Computed values

PBEsol predicts that Ge2SnTiO6 [P4/mmm] has a conduction-band effective mass of 0.28 m_e.
MACE-MPA-0 (machine-learned potential) gives ordered Mg0.5Hg0.5O5 [C2/m] (remark: doubtful: it includes the strain energy of another functional's geometry) a heat of formation of -0.30 eV/atom.
PBEsol predicts that sodium metabismuthate [R3c] (relaxed from R3c) has a bulk elastic modulus of 100 GPa.
RPBE gives NbMo3Se4Te4 [P3m1] a calculated energy band gap of 0.00 eV.
SevenNet-0 (machine-learned potential) gives Pd2AuAg [Pmm2] an average volume per atom of 16.7 Å³/atom.
PBE gives RuCo3GeSi3 [R3] a unit-cell parameter a of 6.421 Å, a cell length c of 8.024 Å, a density of 7.561 g/cm3 and a nearest-neighbor distance averaged over all atoms of 2.347 Å.
PBEsol gives scandium orthoniobate [P-4m2] an average volume per atom of 10.4 Å³/atom.
EAM (force field) predicts that L12 TiNi3 [Pm-3m] has a lowest optical phonon frequency at Γ (imaginary shown as negative) of 172.7 cm^-1.
WC gives TaNbP2 [P3m1] a mean Fermi velocity ⟨vF⟩ of 2.228 10⁵ m/s.
PET-MAD-S 1.6+D3(BJ) (machine-learned potential) gives ordered GaSb0.25As0.75 [P-43m] a heat of formation of -0.36 eV/atom.
PBEsol predicts that ordered Hf0.5Zr0.5N [Pmmn] has an average volume per atom of 11.6 Å³/atom.
MACE-MPA-0 (machine-learned potential) predicts that Cu6S4SeTe [P3m1] has a polycrystalline shear modulus in the Voigt-Reuss-Hill approximation of 16.45 GPa, an aggregate Young's modulus Y (VRH) of 45.58 GPa, an elastic modulus C11 of 87.85 GPa, an elastic modulus C12 of 58.78 GPa, an elastic modulus C13 of 50.10 GPa and an elastic modulus C33 of 104.4 GPa.
In the lab, Zr3N4 (cubic (c-Zr3N4), I-43d) shows a band gap of 1.6 eV. HSE06@PBE predicts that spinel trizirconium tetranitride has a calculated minimum vertical band gap of 1.950 eV.
GFN1-xTB (tight binding) predicts that Ti3SeS2 [Cm] ([100] axis strained by +1.6%, remaining dimensions unchanged) has a density of states within about 0.2 eV of the Fermi energy of 2.089 states/eV per atom.
HSE06 predicts that Al5GaP6 [P31m] (under biaxial strain of +0.8% in the (0001) plane) has a calculated minimum vertical band gap of 2.812 eV.
PBEsol predicts that ordered ZnS0.6Se0.4 [I-4m2] has an elastic modulus C13 of 59.71 GPa, an elastic modulus C33 of 98.50 GPa, an elastic modulus C44 of 44.03 GPa, a Voigt-Reuss-Hill Poisson ratio ν_VRH of 0.308, a longitudinal wave speed cL in a polycrystal of 4.950 km/s and a polycrystalline shear wave velocity of 2.606 km/s.
PET-OMat-S (machine-learned potential) gives Al3NP2 [P3m1] an average volume per atom of 17.2 Å³/atom.
Experiment gives Pt3Fe (Pm-3m) an ordered moment of 3.3 μB (Cu3Au type, for Fe, 0 K, saturation moment). r2SCAN predicts that L12 Pt3Fe (remark: not the ground state) has a density of states within about 0.2 eV of the Fermi energy of 0.741 states/eV per atom, a mean Fermi velocity ⟨vF⟩ of 4.270 10⁵ m/s, a spin polarisation of the electronic states near the Fermi level of -23.90 % and a maximum local spin moment of 3.511 μB.
PET-OMat-S+D3(BJ) (machine-learned potential) predicts that magnesium diiodide [R-3m] (under biaxial strain of +3% in the (0001) plane) has a lowest optical phonon frequency at Γ (imaginary shown as negative) of 62.13 cm^-1.
PBE predicts that Ru4Ir3 [P3m1] (external pressure of 12 GPa) has a density of states within about 0.4 eV of the Fermi energy of 0.832 states/eV per atom.
In the lab, unstrained SrRuO3 (perovskite, Pnma) shows an ordered moment of 1.4 μB (for Ru, neutron diffraction). PBE gives monostrontium ruthenate [I4/mcm] (+3% [001] uniaxial strain) a density of states within about 0.2 eV of the Fermi energy of 0.436 states/eV per atom, a spin polarisation of the electronic states near the Fermi level of -32.51 %, a maximum local spin moment of 1.362 μB, a strain energy per atom of 6.728 meV per atom and a σ (uniaxial, tension positive) of 5.337 GPa.
PBEsol gives InAlZnO4 [R3m] a conduction-band effective mass of 0.25 m_e.
SevenNet-0 (machine-learned potential) gives W2GeSi3 [C2/m] (+1.5% uniaxial strain along [100], other dimensions held) a strain energy per atom of 3.104 meV per atom and a σ (uniaxial, tension positive) of 4.606 GPa.
PBEsol predicts that ordered In0.5Ga0.5N [R3m] (remark: without LO-TO splitting) has a maximum zone-center phonon frequency (no LO-TO splitting) of 648 cm^-1.
PBEsol predicts that Fe5Co3Pt2 [P4/mmm] has a density of states within about 0.2 eV of the Fermi energy of 0.785 states/eV per atom, a spin polarisation of the electronic states near the Fermi level of -56.43 % and a maximum local spin moment of 2.942 μB.
PBEsol predicts that Fe6PtNi [P4/mmm] has a density of states within about 0.2 eV of the Fermi energy of 0.992 states/eV per atom, a spin polarisation of the electronic states near the Fermi level of -58.61 % and a maximum local spin moment of 2.672 μB.
r2SCAN predicts that YLuAl2O6 [P-3m1] (under biaxial strain of +1% in the (10-10) plane) has a conduction-band effective mass of 0.39 m_e.
In the lab, Bi2Se2Te (R-3m) shows a formation enthalpy of -128 kJ/mol. r2SCAN+rVV10 gives skippenite (Bi2Se2Te) [R-3m] a heat of formation of -0.35 eV/atom.
PET-OMat-S (machine-learned potential) predicts that ScZrPt4 [F-43m] has a lowest optical phonon frequency at Γ (imaginary shown as negative) of -59.66 cm^-1.
MACE-MPA-0 (machine-learned potential) predicts that HfSnO4 [P-42_1m] has an average volume per atom of 12.6 Å³/atom.
PBE gives Sn2CSi5 [Cm] a calculated energy band gap of 0.00 eV.
PET-OMat-S (machine-learned potential) predicts that Pd2Ge [P6_3/mmc] (external pressure of 5 GPa) has an average volume per atom of 14.9 Å³/atom.